DFT results

We ran harmonic transition-state theory on rev-vdW-DF2 on the TaN(101̄1) surface reaction C₂H₄* → CH₂CH* + H* (ε phase, N-terminated slab) (remark: this method missed its lab check on barriers) and found that its log10 k_fwd (s⁻¹) at 200 °C is 5.8, its log10 k_fwd (s⁻¹) at 300 °C is 7.0, its log10 k_fwd (s⁻¹) at 400 °C is 7.9, its log10(k_rev/s⁻¹) at 300 °C, per site at unit coverages is 2.6 and its log₁₀ of the surface reaction probability per collision from the gas phase at 300 °C is 0.0.

We ran harmonic transition-state theory on RPBE//rev-vdW-DF2 on Mo(NO)* → Mo* + NO* on the Mo(321) surface (remark: a ligand is bound by another atom than usual) and found that its log10 k_fwd (s⁻¹) at 200 °C is 7.4, its log10 k_fwd (s⁻¹) at 300 °C is 8.4 and its log10 k_fwd (s⁻¹) at 400 °C is 9.1.

We ran harmonic transition-state theory on r2SCAN+rVV10//rev-vdW-DF2 on SiCl₂CH₃* → SiClCH₃* + Cl* on the Si-terminated C54-TiSi₂(111) surface (remark: the same calculation in rev-vdW-DF2 missed its lab check on barriers) and found that its log10 k_fwd (s⁻¹) at 200 °C is 11.0, its log10 k_fwd (s⁻¹) at 300 °C is 11.3, its log10 k_fwd (s⁻¹) at 400 °C is 11.5 and its log10(k_rev/s⁻¹) at 300 °C, per site at unit coverages is 11.2.

We ran harmonic transition-state theory on RPBE//rev-vdW-DF2 on the reaction Ir(acac)(CO)* → Ir(acac)* + CO* on Ir(211) (acac: acetylacetonate) and found that its log10 k_fwd (s⁻¹) at 200 °C is 10.5, its log10 k_fwd (s⁻¹) at 300 °C is 10.9, its log10 k_fwd (s⁻¹) at 400 °C is 11.2 and its log10(k_rev/s⁻¹) at 300 °C, per site at unit coverages is 6.1.

When loss of H from the side group of cyclo[C(C(CH₂)₂)CCHC(CH₃)CHCH]* to the surface, giving cyclo[C(C(CH)(CH₂))CCHC(CH₃)CHCH]* + H*, on Ru(101̄5) is calculated with harmonic transition-state theory on r2SCAN+rVV10//rev-vdW-DF2 (remark: the same calculation in rev-vdW-DF2 missed its lab check on barriers), the log10 k_fwd (s⁻¹) at 200 °C is 8.9, the log10 k_fwd (s⁻¹) at 300 °C is 9.7, the log10 k_fwd (s⁻¹) at 400 °C is 10.3 and the log10(k_rev/s⁻¹) at 300 °C, per site at unit coverages is 5.0.

When the reaction Rh(Me-amd)(CO)2* + O* → Rh(Me-amd)(CO)* + CO2* on Rh(111) (Me-amd: N,N'-dimethylacetamidinate) is calculated with harmonic transition-state theory on r2SCAN+rVV10//rev-vdW-DF2 (remark: the same calculation in rev-vdW-DF2 missed its lab check on barriers; the saddle is only one stage's, and another may be higher; DFT didn't follow the whole path; the slab's lower magnetic state isn't used), the log10 of the forward rate constant in s⁻¹ at 200 °C, per site at unit coverages is -5.1, the log10 of the forward rate constant in s⁻¹ at 300 °C, per site at unit coverages is -1.8, the log10 of the forward rate constant in s⁻¹ at 400 °C, per site at unit coverages is 0.6 and the log10(k_rev/s⁻¹) at 300 °C, per site at unit coverages is 2.6.

We ran harmonic transition-state theory on rev-vdW-DF2 on the reaction Al(C2H5)Br2* → AlBr2* + C2H5* on Al/Sc-terminated Al3Sc(111) (remark: this method missed its lab check on barriers) and found that its log10 k_fwd (s⁻¹) at 200 °C is 1.5, its log10 k_fwd (s⁻¹) at 300 °C is 3.3, its log10 k_fwd (s⁻¹) at 400 °C is 4.6, its log10(k_rev/s⁻¹) at 300 °C, per site at unit coverages is 7.1 and its log₁₀ of the surface reaction probability per collision from the gas phase at 300 °C is 0.0.

When the reaction SiCl2OH* → SiCl2* + OH* on Mo/Si-terminated tetragonal MoSi2(110) is calculated with harmonic transition-state theory on optB88-vdW//rev-vdW-DF2 (remark: the same calculation in rev-vdW-DF2 missed its lab check on barriers), the log10 k_fwd (s⁻¹) at 200 °C is 5.6, the log10 k_fwd (s⁻¹) at 300 °C is 6.7, the log10 k_fwd (s⁻¹) at 400 °C is 7.6 and the log10(k_rev/s⁻¹) at 300 °C, per site at unit coverages is 11.7.